[r2SCAN+rVV10] La₄N₂Te₃ [Pnma], at a temperature of 600 K: median mean free path Λ of thermal energy carriers = 9.2 nm, median vg of heat-carrying phonons = 1.9 km/s, median lifetime of heat-carrying phonons = 4.8 ps
[r2SCAN+rVV10] ordered ZnTe₀.₅Se₀.₅ [P3m1], at a temperature of 300 K: median mean free path Λ of thermal energy carriers = 90 nm, median vg of heat-carrying phonons = 1.9 km/s, median lifetime of heat-carrying phonons = 45 ps
[r²SCAN] MgHgZn₂S₄ [I4̄2m], at a temperature of 300 K: median mean free path Λ of thermal energy carriers = 99 nm, median vg of heat-carrying phonons = 1.9 km/s, median lifetime of heat-carrying phonons = 42 ps
[r2SCAN+U] Co3B7O13I [R3c], at 300 K: median mean free path Λ of thermal energy carriers = 60 nm, median vg of heat-carrying phonons = 3.3 km/s, median lifetime of heat-carrying phonons = 21 ps
[r²SCAN] Na₂PdH₄ [I4/mmm], at a temperature of 300 K: median mean free path Λ of thermal energy carriers = 12 nm, median vg of heat-carrying phonons = 2.2 km/s, median lifetime of heat-carrying phonons = 5.5 ps
[r²SCAN] L10 NiPt [P4/mmm], at 300 K: median mean free path Λ of thermal energy carriers = 13 nm, median vg of heat-carrying phonons = 2.1 km/s, median lifetime of heat-carrying phonons = 6.1 ps
[r2SCAN+U] strontium manganese pyrophosphate (SrMnP₂O₇) [P2₁/c], at a temperature of 300 K: median mean free path Λ of thermal energy carriers = 21 nm, median vg of heat-carrying phonons = 2.7 km/s, median lifetime of heat-carrying phonons = 6.3 ps
[r²SCAN] Sr₇Ru₄O₁₉ [C2/m], at a temperature of 300 K: median mean free path Λ of thermal energy carriers = 9.7 nm, median vg of heat-carrying phonons = 2.6 km/s, median lifetime of heat-carrying phonons = 3.2 ps
[r2SCAN+U] NiCoRhO4 [P4122], at 600 K: median mean free path Λ of thermal energy carriers = 47 nm, median vg of heat-carrying phonons = 3.2 km/s, median lifetime of heat-carrying phonons = 12 ps
[r2SCAN+U] Ba₄NdMn₃O₁₂ [R3̄m], at a temperature of 300 K: median mean free path Λ of thermal energy carriers = 1.8 nm, median vg of heat-carrying phonons = 1.9 km/s, median lifetime of heat-carrying phonons = 1.2 ps
[r2SCAN+rVV10] GaSnON [Pca21], at 600 K: median mean free path Λ of thermal energy carriers = 130 nm, median vg of heat-carrying phonons = 2.7 km/s, median lifetime of heat-carrying phonons = 41 ps
[r2SCAN+U+rVV10] Mn5SnO12 [C2/m], at 600 K: median mean free path Λ of thermal energy carriers = 19 nm, median vg of heat-carrying phonons = 4.8 km/s, median lifetime of heat-carrying phonons = 3.7 ps
[r²SCAN] Li2ZnSiO4 [P21/c], at 600 K: median mean free path Λ of thermal energy carriers = 37 nm, median vg of heat-carrying phonons = 3.5 km/s, median lifetime of heat-carrying phonons = 9.2 ps
[r²SCAN] half-Heusler HfRhBi, at a temperature of 600 K: median mean free path Λ of thermal energy carriers = 25 nm, median vg of heat-carrying phonons = 2.1 km/s, median lifetime of heat-carrying phonons = 9.2 ps
[r²SCAN] CaCuMg14O16 [Pmmm], at 600 K: median mean free path Λ of thermal energy carriers = 82 nm, median vg of heat-carrying phonons = 5.7 km/s, median lifetime of heat-carrying phonons = 15 ps
[r2SCAN+rVV10] Ni₂PtS₆ [C2/m], at a temperature of 300 K: median mean free path Λ of thermal energy carriers = 140 nm, median vg of heat-carrying phonons = 3.0 km/s, median lifetime of heat-carrying phonons = 43 ps
[r²SCAN] wurtzite-kesterite Ag₂ZnSiS₄, at a temperature of 300 K: median mean free path Λ of thermal energy carriers = 16 nm, median vg of heat-carrying phonons = 1.7 km/s, median lifetime of heat-carrying phonons = 10 ps
[r²SCAN] Sr3CoON2 [P4/mmm], at 600 K: median mean free path Λ of thermal energy carriers = 11 nm, median vg of heat-carrying phonons = 2.8 km/s, median lifetime of heat-carrying phonons = 3.5 ps
[r²SCAN] YCrOTe₂ [C2/m], at a temperature of 300 K: median mean free path Λ of thermal energy carriers = 19 nm, median vg of heat-carrying phonons = 2.0 km/s, median lifetime of heat-carrying phonons = 10 ps
[r2SCAN+rVV10] Sr₂ZnSbP [P2₁/m], at a temperature of 600 K: median mean free path Λ of thermal energy carriers = 9.3 nm, median vg of heat-carrying phonons = 1.9 km/s, median lifetime of heat-carrying phonons = 4.7 ps
[r²SCAN] SrRuIrO₆ [P312], at a temperature of 300 K: median mean free path Λ of thermal energy carriers = 24 nm, median vg of heat-carrying phonons = 2.3 km/s, median lifetime of heat-carrying phonons = 11 ps
[r²SCAN] Zr₃O [R32], at a temperature of 300 K: median mean free path Λ of thermal energy carriers = 44 nm, median vg of heat-carrying phonons = 2.9 km/s, median lifetime of heat-carrying phonons = 17 ps
[r2SCAN+rVV10] BaAgScSe₃ [P2₁/m], at a temperature of 300 K: median mean free path Λ of thermal energy carriers = 37 nm, median vg of heat-carrying phonons = 2.1 km/s, median lifetime of heat-carrying phonons = 17 ps
[r2SCAN+rVV10] AgGaSe2 [P-4m2], at 300 K: median mean free path Λ of thermal energy carriers = 6.3 nm, median vg of heat-carrying phonons = 1.9 km/s, median lifetime of heat-carrying phonons = 2.7 ps
[r²SCAN] HfAuGa [F4̄3m], at a temperature of 300 K: median mean free path Λ of thermal energy carriers = 110 nm, median vg of heat-carrying phonons = 2.2 km/s, median lifetime of heat-carrying phonons = 41 ps
[r²SCAN] Ta3S2 [Aem2], at 600 K: median mean free path Λ of thermal energy carriers = 36 nm, median vg of heat-carrying phonons = 2.3 km/s, median lifetime of heat-carrying phonons = 19 ps
[r²SCAN] BaGeN₂ [Cmce], at a temperature of 600 K: median mean free path Λ of thermal energy carriers = 5.4 nm, median vg of heat-carrying phonons = 2.4 km/s, median lifetime of heat-carrying phonons = 2.7 ps
[r²SCAN] ZnAu₂O₄ [I4₁/amd], at a temperature of 300 K: median mean free path Λ of thermal energy carriers = 31 nm, median vg of heat-carrying phonons = 2.4 km/s, median lifetime of heat-carrying phonons = 14 ps
[r²SCAN] gadolinium pyrosilicate (Gd₂Si₂O₇) [C2/m], at a temperature of 600 K: median mean free path Λ of thermal energy carriers = 10 nm, median vg of heat-carrying phonons = 3.0 km/s, median lifetime of heat-carrying phonons = 3.3 ps
[r²SCAN] dihydroxyaluminum sodium carbonate (NaAl(CO₃)(OH)₂) [Imma], at a temperature of 300 K: median mean free path Λ of thermal energy carriers = 7.9 nm, median vg of heat-carrying phonons = 3.2 km/s, median lifetime of heat-carrying phonons = 2.4 ps
[r²SCAN] SrSc₂S₄ [Pnma], at a temperature of 600 K: median mean free path Λ of thermal energy carriers = 11 nm, median vg of heat-carrying phonons = 3.0 km/s, median lifetime of heat-carrying phonons = 3.2 ps
[r2SCAN+rVV10] KAlSiS4 [I-4], at 300 K: median mean free path Λ of thermal energy carriers = 2.6 nm, median vg of heat-carrying phonons = 2.2 km/s, median lifetime of heat-carrying phonons = 1.3 ps